Simulation summary

formula	system	method	remark	result
gaseous Zr(OEt)⁻	triplet, anion of: ethoxozirconium	ωB97X-D3(BJ)	-	Hirshfeld charge of the zirconium atom -0.63 e; Hirshfeld partial charge of the ethoxo group -0.37 e; Hirshfeld spin population on the Zr atom 1.97; Hirshfeld spin population on the ethoxy ligand 0.03
gaseous ZrCl3(NCO)⁺	doublet, cation of: trichloro(isocyanato)zirconium	ωB97X-D3(BJ)	-	Hirshfeld charge of the zirconium atom 0.81 e; lowest Hirshfeld partial charge on any Cl atom -0.06 e; most positive chlorine Hirshfeld atomic charge -0.05 e; Hirshfeld charge on the isocyanato ligand 0.37 e; Hirshfeld spin population on the Zr atom 0.01; least positive Hirshfeld spin population of any chlorine atom 0.01
gaseous Zr(NCO)(OMe)3⁺	doublet, cation of: (isocyanato)trimethoxozirconium	ωB97X-D3(BJ)	-	Hirshfeld charge of the zirconium atom 0.99 e; Hirshfeld charge on the isocyanato ligand -0.21 e; lowest Hirshfeld charge on a single methoxo ligand -0.07 e; highest Hirshfeld charge on a methoxy ligand 0.37 e; Hirshfeld spin population on the Zr atom 0.01; Hirshfeld spin population on the isocyanato ligand 0.00
gaseous ZrCpBr3⁺	doublet, cation of: tribromo(cyclopentadienyl)zirconium	ωB97X-D3(BJ)	-	Hirshfeld charge of the zirconium atom 0.50 e; Hirshfeld partial charge on the cyclopentadienyl (Cp) ligand 0.60 e; lowest Hirshfeld partial charge on any Br atom -0.06 e; most positive bromine Hirshfeld atomic charge 0.03 e; Hirshfeld spin population on the Zr atom 0.03; Hirshfeld spin population on the Cp ligand 0.69
gaseous ZrF4(C2H4)	name: (ethylene)tetrafluorozirconium	ωB97X-D3(BJ)	-	Hirshfeld charge of the zirconium atom 0.93 e; Hirshfeld charge per F atom -0.27 e; Hirshfeld partial charge on the coordinated ethylene 0.15 e
gaseous Zr(NEt2)4	name: tetrakis(diethylamido)zirconium	ωB97X-D3(BJ)	-	Hirshfeld charge of the zirconium atom 0.62 e; least positive Hirshfeld charge on one diethylamido ligand -0.17 e; most positive Hirshfeld charge on one diethylamido ligand -0.16 e
gaseous ZrCp(NMe2)	name: (cyclopentadienyl)(dimethylamido)zirconium	ωB97X-D3(BJ)	-	Hirshfeld charge of the zirconium atom 0.32 e; Hirshfeld partial charge on the cyclopentadienyl (Cp) ligand -0.14 e; Hirshfeld partial charge of the N(CH3)2 ligand -0.18 e; Hirshfeld spin population on the Zr atom 1.67; Hirshfeld spin population on the Cp ligand 0.24; NMe2 Hirshfeld spin population 0.10
gaseous ZrCl3(NEt2)⁻	doublet, anion of: trichloro(diethylamido)zirconium	ωB97X-D3(BJ)	-	Hirshfeld charge of the zirconium atom 0.36 e; lowest Hirshfeld partial charge on any Cl atom -0.37 e; most positive chlorine Hirshfeld atomic charge -0.36 e; Hirshfeld partial charge on the diethylamino group -0.28 e; Hirshfeld spin population on the Zr atom 0.81; Hirshfeld N_α − N_β for each Cl atom 0.04
gaseous ZrEt4	name: tetraethylzirconium	ωB97X-D3(BJ)	-	Hirshfeld charge of the zirconium atom 0.69 e; Hirshfeld charge on each ethyl group -0.18 e
gaseous Zr(MeCp)2⁺	doublet, cation of: bis(methylcyclopentadienyl)zirconium	ωB97X-D3(BJ)	-	Hirshfeld charge of the zirconium atom 0.64 e; Hirshfeld charge on each methylcyclopentadienyl ligand 0.18 e; Hirshfeld spin population on the Zr atom 0.79; Hirshfeld spin population on each methylcyclopentadienyl ligand 0.11
gaseous Zr(NH2)3	name: triamidozirconium	ωB97X-D3(BJ)	-	Hirshfeld charge of the zirconium atom 0.57 e; partial charge carried by each NH₂ moiety in the Hirshfeld scheme -0.19 e; Hirshfeld spin population on the Zr atom 0.96; Hirshfeld spin population ρ_s of each NH₂ ligand 0.01
gaseous Zr(NHMe)(OMe)3⁺	doublet, cation of: trimethoxo(methylamido)zirconium	ωB97X-D3(BJ)	-	Hirshfeld charge of the zirconium atom 0.94 e; Hirshfeld charge on the methylamido ligand 0.41 e; Hirshfeld charge on each methoxy ligand -0.12 e; Hirshfeld spin population on the Zr atom 0.02; Hirshfeld spin population on the methylamido ligand 0.95; spin population per OMe ligand (Hirshfeld) 0
gaseous Zr(OMe)4(OH2)⁻	doublet, in loosely held pieces, anion of: aquatetramethoxozirconium	ωB97X-D3(BJ)	the ion is at best metastable	Hirshfeld charge of the zirconium atom 0.55 e; Hirshfeld spin population on the Zr atom 0.86
gaseous Zr(NEt2)	name: (diethylamido)zirconium	ωB97X-D3(BJ)	a ground state's spin is unsure	Hirshfeld charge of the zirconium atom 0.08 e; Hirshfeld partial charge on the diethylamino group -0.08 e; Hirshfeld spin population on the Zr atom 0.99; Hirshfeld spin population of the diethylamido group 0.01
gaseous ZrH2F2⁻	doublet, anion of: difluorodihydridozirconium	ωB97X-D3(BJ)	-	Hirshfeld charge of the zirconium atom 0.25 e; Hirshfeld charge per H atom -0.27 e; Hirshfeld charge per F atom -0.36 e; Hirshfeld spin population on the Zr atom 0.91; Hirshfeld N_α − N_β for each H atom 0.03; Hirshfeld N_α − N_β for each F atom 0.02
gaseous ZrCl2(OiPr)⁺	singlet, cation of: dichloro(isopropoxo)zirconium	ωB97X-D3(BJ)	-	Hirshfeld charge of the zirconium atom 1.08 e; Hirshfeld charge per Cl atom -0.08 e; q_Hirshfeld(OiPr) 0.08 e
gaseous ZrF4⁻	doublet, anion of: zirconium tetrafluoride	ωB97X-D3(BJ)	-	Hirshfeld charge of the zirconium atom 0.47 e; Hirshfeld charge per F atom -0.37 e; Hirshfeld spin population on the Zr atom 0.91; Hirshfeld N_α − N_β for each F atom 0.02
gaseous Zr(SiH3)4⁺	doublet, rearranged, cation of: tetrakis(silyl)zirconium	ωB97X-D3(BJ)	-	Hirshfeld charge of the zirconium atom 0.44 e; Hirshfeld spin population on the Zr atom 0.72
gaseous ZrCpMe2⁺	singlet, cation of: (cyclopentadienyl)dimethylzirconium	ωB97X-D3(BJ)	-	Hirshfeld charge of the zirconium atom 0.90 e; Hirshfeld partial charge on the cyclopentadienyl (Cp) ligand 0.26 e; q_Hirshfeld per Me ligand -0.08 e
gaseous ZrBr4⁻	doublet, anion of: zirconium tetrabromide	ωB97X-D3(BJ)	-	Hirshfeld charge of the zirconium atom 0.28 e; Hirshfeld charge per Br atom -0.32 e; Hirshfeld spin population on the Zr atom 0.82; Hirshfeld N_α − N_β for each Br atom 0.04
gaseous ZrCl2(OMe)2⁺	doublet, cation of: dichlorodimethoxozirconium	ωB97X-D3(BJ)	-	Hirshfeld charge of the zirconium atom 0.85 e; Hirshfeld charge per Cl atom -0.11 e; lowest Hirshfeld charge on a single methoxo ligand -0.01 e; highest Hirshfeld charge on a methoxy ligand 0.39 e; Hirshfeld spin population on the Zr atom 0.01; Hirshfeld N_α − N_β for each Cl atom 0.01
gaseous ZrBr2⁺	doublet, cation of: zirconium dibromide	ωB97X-D3(BJ)	-	Hirshfeld charge of the zirconium atom 0.97 e; Hirshfeld charge per Br atom 0.02 e; Hirshfeld spin population on the Zr atom 0.99; Hirshfeld N_α − N_β for each Br atom 0.01
gaseous ZrF(OH)⁺	doublet, cation of: fluoro(hydroxo)zirconium	ωB97X-D3(BJ)	-	Hirshfeld charge of the zirconium atom 1.27 e; Hirshfeld charge of the fluorine atom -0.20 e; OH group charge (Hirshfeld) -0.07 e; Hirshfeld spin population on the Zr atom 0.98; Hirshfeld spin population on the F atom 0.01; OH ligand Hirshfeld spin population 0.01
gaseous ZrCl(OH)⁺	doublet, cation of: chloro(hydroxo)zirconium	ωB97X-D3(BJ)	-	Hirshfeld charge of the zirconium atom 1.13 e; Hirshfeld charge of the chlorine atom -0.07 e; OH group charge (Hirshfeld) -0.06 e; Hirshfeld spin population on the Zr atom 0.98; Hirshfeld spin population on the Cl atom 0.01; OH ligand Hirshfeld spin population 0.01